Computed values

- vacuum-separated ZrO₂ (110) slab containing 8 cation layers and constructed from the monoclinic structure (space group P21/c), surface peroxide formed by adding 1 O to each face of the 39 Å² cell: one-shot HSE06 on r²SCAN+rVV10 orbitals and geometries (remark: not checked against measurements; the k-mesh can miss a band edge) ionisation energy (mean of both faces) 7.12 eV, electron affinity (mean of both faces) 1.98 eV, calculated band gap (counting any surface states) 5.14 eV